Calculated properties

compound & symmetry & system & theory & remark & result \\
\hline
gas-phase dissociation Mo(NtBu)2Me⁺ → Mo(NtBu)2 + CH3⁺ & - & - & ωB97M-V//ωB97X-D3(BJ) & not checked against measurements; a ground state's spin is unsure & energy of dissociation at 0 K 6.12 eV \\
H_i in low-density a-InGaZnO$_{4}$ (ρ = 5.24 g/cm³) & - & - & r2SCAN & a learned potential made the glass; not checked against measurements; the RPA puts such levels lower in energy & standard deviation σ of the site-resolved (+1/-1) charge-state transition levels (hydride centers only at charge -1) 0.18 eV \\
Cu at the Σ5 (001) twist grain boundary in fcc Rh & - & one solute atom per 0.72 nm² & r2SCAN & not checked against measurements & solute energy at the most stable free-surface site on either side of the fracture, relative to substitutional solution in bulk Rh (negative = segregates) -0.51 eV \\
aqueous conversion of [Bi(C2H8NO)(OH)(H2O)5]³⁺ (distorted pentagonal bipyramidal, singlet, ligand bound by 1 alcohol OH, protonated at amine N and coordinated alcohol O) to [Bi(C2H7NO)(H2O)6]³⁺ (dodecahedral, singlet, ligand bound by 1 alcohol OH and 1 amine N, protonated at coordinated alcohol O) & - & balanced by liquid water; ligand, in any protonation state: ethanolamine & LC-ωPBE-D3(BJ)/SMD//B3LYP-D4 with no outer waters & not checked against measurements & standard-state Gibbs free energy change (25 °C) -1.9 kJ mol⁻¹ \\
atomic C on the Pd(111) surface & - & 1.7 C atoms/nm², most stable site & rev-vdW-DF2 & this method missed its lab check on pure metals & C adsorption energy relative to gas-phase CH$_{4}$ − 2 H$_{2}$ (negative = exothermic) 1.85 eV \\
PS⁺ + S + 2e⁻ channel in electron ionization of gaseous PS$_{2}$ & - & - & ωB97M-V//ωB97X-D3(BJ) & not checked against measurements & thermochemical threshold E$_{th}$(0 K) 10.97 eV \\
a 6-atom Cu cluster on Ru(0001) & - & lowest form found, unreacted with the surface & r2SCAN+rVV10 & this method missed its lab check; the program warned about an electronic state & energy gain per atom on clustering of isolated adatoms (positive if clustering is favorable) 0.33 eV; energy cost of splitting off one atom as an isolated adatom 0.49 eV \\
Ga/Y co-substituted wurtzite AlN with cation-site fractions of 8.33% Ga and 8.33% Y & - & σ = 0, single SQS configuration, Al$_{40}$Ga$_{4}$Y$_{4}$N$_{48}$ & PBEsol & - & v$_{L}$ along c at constant D 9.49 km s⁻¹ \\
W (110), bare & - & MoCl5 adsorbed on a full inhibitor layer of acetic acid (bound by AcOH → C2H3O2* + ½ H2; 7.4 per nm²), 1.48 nm² slab cell, gas phase at 10 Pa & transition-state theory on optB88-vdW//r2SCAN+rVV10 & not checked against measurements; each molecule is taken to wait as the bound ion; the adsorbed precursor is ionized, so this holds only at about one per cell; with estimated vibrations & log10 θ$_{mol}$,eq (fractional, non-reactive) at 400 °C -1.3 \\
free-standing (010) slab of polar orthorhombic (Pca21) Hf$_{0.5}$Zr$_{0.5}$O$_{2}$ with 6 cation layers & - & polar c axis, layer-by-layer Hf/Zr ordering, 1 adsorbed H$_{2}$O per face per 27 Å² surface unit cell & r2SCAN+rVV10 & not checked against measurements & fraction of the bulk polar displacement present at the slab centre, along the bulk polar direction 109 %; magnitude of the lateral cation–anion polar displacement at the film's mid-thickness 0.316 Å; absolute out-of-plane polar displacement of the cations with respect to the anions at mid-film 0.000 Å \\
gas-phase reaction SiMe3(NH2) → SiMe3 + NH2 & - & - & CCSD(T)//PBE0-D3(BJ) & not checked against measurements & bond dissociation enthalpy (BDE) at 298 K 451.4 kJ mol⁻¹ \\
interstitial H near the interface of Si$_{3}$N$_{4}$ on the polar faces of GaN & - & 0.2 Å into the amorphous Si3N4 from interface 2, the N face, (000-1), of GaN against Si3N4, bonded to 1 N at charge +1, bonded to 1 N at charge -1 & TASK & one site in one model; shallow levels aren't counted; the H stays a proton, with its electrons on the stack's own atoms; its depth differs with its charge & lowest-energy charge state with the Fermi level at the GaN valence band edge 1 e; stable charge state at the CBM of GaN -1 e \\
zinc-blende AlP & - & $\mathrm{Ru_{Al}}$ & DD-RSH-CAM & - & zero-phonon energy for electron capture at a centre of charge +1 1.30 eV; reorganisation energy λ for electron capture by a centre of charge +1 0.27 eV; ⟨ħω⟩ (e⁻ capture, initial q = +1) 39 meV; HR factor S, lower limit (e⁻ capture, charge state +1) 7.0; classical energy barrier to non-radiative electron capture by the defect in charge state +1 0.95 eV; PL band maximum ħω_max for radiative capture of a CBM electron in charge state +1 1.02 eV \\
second transition state in the aqueous cleavage of the Si-N bond of Si(OSiH3)(NH2)2-NHSiH3 (a cluster model of silicon oxynitride) by F⁻ & - & 3 further explicit waters, etchant at 1 mol/L, associative path; at this point: H transfer & ωB97M-V/SMD//B3LYP-D4 & - & Si-N Wiberg bond order (bond to the leaving group) 0.48; partial charge on the central Si from IAO population analysis 1.78 e; leaving-nitrogen IAO charge -1.03 e \\
amorphous Al$_{2}$O$_{3}$ surface with OH at an areal density of 7.2 nm⁻² & - & Cl atom (bonded to Si; accepting 2 H bonds from O) of intact adsorbed SiH3Cl, surface coverage 0.90 nm⁻² & HSE06 ΔSCF on r2SCAN+rVV10 geometries & not checked against measurements; one small patch, and a learned potential made the glass; the surface is metastable, as it has a lower form; a bond of the surface opens & Cl 2p3/2 core-level shift (CLS) from the line of Cl bound to Si in gas-phase SiH$_{3}$Cl -2.86 eV \\
gas-phase dissociative ionization e⁻ + GaMe2(iPr) → GaMe2⁺ + iPr + 2 e⁻ & - & - & ωB97M-V//ωB97X-D3(BJ) & not checked against measurements & thermochemical threshold E$_{th}$(0 K) 8.69 eV \\
perovskite PbTiO3 & - & (001) film at 0% biaxial strain, space group Amm2, pseudocubic axes a ≤ b & LDA & not checked against measurements & a-axis lattice constant 3.923 Å; b 3.923 Å; c 3.871 Å; volume per formula unit 59.58 Å³; mean interoctahedral B–X–B bond angle 169.0 ° \\
zinc-blende SiGe & F$\bar{4}$3m & $\mathrm{W_{i}}$, ordered alloy, lowest-energy configuration for each charge state & DD-r2SCAN & not checked against measurements & (+/0) level relative to the valence band maximum 0.26 eV; dε(+1/0)/dP, referenced to the VBM -15 meV/GPa; pressure coefficient of the energy separation from the (+1/0) level up to the CBM -2 meV/GPa \\
amorphous SiO$_{2}$ network & - & one NO molecule & rev-vdW-DF2 on r2SCAN+rVV10 geometries & not checked against measurements; a learned potential made the glass; the search can miss sites where the gas takes an electron or reacts & binding energy at the deepest site in the host (free gas as zero, negative if bound, median across 5 cells) -0.29 eV \\
the reaction CCCCHO* → CCCCO* + H* on Mo(110) & - & - & RPBE//rev-vdW-DF2 & - & activation barrier relative to the adsorbed reactant 1.17 eV \\
LaF$_{3}$(0001) slab & - & ligand transfer F* + In(CH3)3 → CH3* + InF(CH3)2, which hands CH3 to a top La atom (originally bonded to 9 F), cell area 1.33 nm² & HSE06-D3(BJ)//r2SCAN+rVV10 & r2SCAN+rVV10 missed its lab check on barriers; no saddle was found & activation barrier relative to the adsorbed state 2.79 eV \\
HfN & Fm-3m & in tension along [100], other stresses relaxed & PBEsol & - & true stress at 1% tensile strain 5.94 GPa; true stress at 2.5% tensile strain 13.4 GPa; true stress at 5% tensile strain 22.9 GPa; true stress at 7.5% tensile strain 29.6 GPa \\
CrOCl$_{3}$⁻ + Cl dissociation channel of isolated CrOCl$_{4}$⁻ & - & - & ωB97M-V//ωB97X-D3(BJ) & not checked against measurements; far from the other functionals & energy of dissociation at 0 K 1.23 eV \\
SiO$_{2}$ on the (001) surface of Si$_{0.75}$Ge$_{0.25}$ constrained in plane to the silicon lattice & - & Si atom (bonded to 3 O at 1.62 to 1.66 Å and 1 Si at 2.47 Å; 1.3 Å from the defect's centre; 5.6 Å into the amorphous SiO2 from the interface) at an O vacancy (charge 0; 5.6 Å into the amorphous SiO2 from the interface) in a stack & r2SCAN ΔSCF on HSE06 geometries & atoms' shifts narrowly missed their lab check; one small model of the interface; the alloy is an ordered stand-in; the frozen core made Si's shifts 12% too large in test molecules; includes this model's interface dipole & shift in the silicon 2p core-electron binding energy from its mean inside the pristine Si$_{0.75}$Ge$_{0.25}$ 3.81 eV \\
gaseous CuHCl⁺ & - & singlet, rearranged, cation of: chlorohydridocopper & ωB97X-D3(BJ) & - & harmonic frequency ω_1 (of 3 modes, lowest first) 262 1/cm; harmonic frequency ω_2 (of 3 modes, lowest first) 548 1/cm; harmonic frequency ω_3 (of 3 modes, lowest first) 2920 1/cm \\
a free-standing (001) film of 2 cation layers cut from polar orthorhombic (Pca21) ZrO2 & - & polar axis c, with 2 H2O taken up on each face per 27 Å² cell, faces named by its polarization as cut & PBEsol on r2SCAN+rVV10 geometries & not checked against measurements & bulk energy of the parent phase with respect to monoclinic P21/c bulk 52.3 meV per cation \\
amorphous Si$_{3}$N$_{4}$ network & - & one Ar atom, guest stationary in the most stable position of one cell, its centre 2.28 Å from the nearest atom of the empty glass, nearest guest–host pair Ar–N at 2.54 Å & r2SCAN+rVV10 & a learned potential made the glass & QTAIM charge of Ar -0.06 e; maximum atomic displacement of the glass 0.28 Å; glass strain energy 0.42 eV \\
monoclinic HfO2 & P21/c & vacancy of Hf next to interstitial H, charge -1, at a 3-fold site of O, C1 symmetry, atom: the defect's H, with 1 O as neighbours & r2SCAN & the structure may be metastable in r2SCAN; the structure changed as it relaxed & d(H···O) to the closest acceptor that O–H points towards 2.23 Å; O···O distance to the nearest acceptor that the O–H bond points toward 3.07 Å; θ(O-H...O) to the closest acceptor in front of the O-H bond 143 ° \\
gas-phase dissociative ionization e⁻ + TaMe3 → TaMe2 + CH3⁺ + 2 e⁻ & - & - & CCSD(T)//ωB97X-D3(BJ) & not checked against measurements; a ground state's spin is unsure; spin-contaminated & thermochemical threshold E$_{th}$(0 K) 12.91 eV \\
wurtzite GaN with Zn on 4.17% of the cation sites and O on 4.17% of the anion sites & - & stress-free, one quasi-random Ga46Zn2N46O2 cell & r2SCAN & not checked against measurements & clamped static relative permittivity perpendicular to the c axis 9.69; clamped static relative permittivity along the c axis 10.71 \\
Cu2O(100) with 5.6 bridging OH per nm² (a model of copper's native oxide) & - & (ethylcyclopentadienyl)(pyrrolyl)ruthenium adsorbed, 1.43 nm² cell & r2SCAN+rVV10 & - & nearest-neighbour distance from the molecule's N to surface H 1.82 Å; net Bader charge of the adsorbed molecule 0.02 e \\
amorphous AlN & - & reaction Al-N + HF → Al-F + H-N of one molecule with one Al-N bond, at one 2.09 Å bond picked for a low transition state, with the attacked Al bonded to 4 N, and the leaving N to 4 Al at angles of 107°, 107° and 130° to the bond & rev-vdW-DF2 on r2SCAN+rVV10 geometries & the same calculation in r2SCAN+rVV10 missed its lab check on reaction energies; a learned potential made the glass; other bonds change too; the search is unsure in glasses with a metal; the molecule falls apart with no barrier & energy change on reaction, starting from the free gas and the gas-free glass (negative when favoured) -1.70 eV \\